Calculated properties

compound  symmetry  case  functional  spread of the adsorption energy of CO over BEEF-vdW's ensemble [eV]
hexagonal Ge1 Ta2 V3 (11-20)  #194  slab: large  the study of adsorption in BEEF-vdW (on RPBE's structures)  0.24
tetragonal B2 Ru5 Ta3 (001)  #127  slab: large  the study of adsorption in BEEF-vdW (on RPBE's structures)  0.20